{"compound": "α-cristobalite SiO2(101) with 4.9 single silanols per nm²", "system": "etch step (*O)3Si(NH2) + HF(g) + H2O(g) → (*O)2SiF(NH2) + *OH + H2O(g) (HF breaking the Si-O back bond, with H2O as the proton's relay), 1.63 nm² cell", "method": "rev-vdW-DF2//r²SCAN+rVV10", "remark": "r2SCAN+rVV10 missed its lab check on barriers; a better way to the gas may need less; a proton is already shared or passed in the adsorbed state; other bonds change too", "largest forward energy span between any two states of the reaction profile, including desorption [eV]": 1.87}
{"compound": "clean β-Si3N4(0001) slab", "system": "surface N atom (bonded to 2 Si, and to C of the adsorbate; 0.2 Å below the adsorbate-free surface's top heavy atom) beside reacted dicobalt hexacarbonyl tert-butylacetylene (split into C12H9Co2O6 (on N and Si) and H (on N)), surface coverage 0.67 nm⁻²", "method": "PBEsol ΔSCF on r²SCAN+rVV10 geometries", "remark": "its lab check passed, but had no case like this; the surface is metastable, as it has a lower form; other products may be lower", "BE(N 1s) relative to E_vac of the surface prior to adsorption (single-line experimental calibration) [eV]": 404.17, "N 1s binding energy shift relative to the substrate peak [eV]": 1.35}